Calculations on CaMg₈Zn₁₅S₂₄ in P1, #1 with r2SCAN yield a bulk modulus of 69 GPa.
Calculations on chalcopyrite-type CuPN₂ with r2SCAN yield a bulk modulus of 222 GPa.
Calculations on Cu₁₆MnGa₁₅Se₂₄S₈ in P1, #1 with r2SCAN yield a bulk modulus of 72 GPa.
Calculations on Ba4Fe4O11 in Cmmm with r2SCAN yield a bulk modulus of 116 GPa.
With r2SCAN, we obtain for ScZr₄Te₂Se₆ in C2/m, #12 a bulk modulus of 53 GPa.
Calculations on CsTlO₂ in P6₃/mmc, #194 with r2SCAN yield a bulk modulus of 80 GPa.
Calculations on Ti6Sn2P in P-62m with r2SCAN yield a bulk modulus of 128 GPa.
Calculations on Gd2W2O9 in P21/c with r2SCAN yield a bulk modulus of 132 GPa.
Calculations on ScNb₄C₄ in I4/m, #87 with r2SCAN yield a bulk modulus of 225 GPa.
With r2SCAN+rVV10, we obtain for YbB₄ in P4/mbm, #127 a bulk modulus of 166 GPa.
Calculations on CaC2S2O6F6 in R-3 with r2SCAN+rVV10 yield a bulk modulus of 9 GPa.
With r2SCAN, we obtain for YZr₂Sn in P4/mmm, #123 a bulk modulus of 78 GPa.